At the PET-OMat-S (machine-learned potential) level, RuCoNi (I4mm) shows a formation energy of 0.14 eV/atom.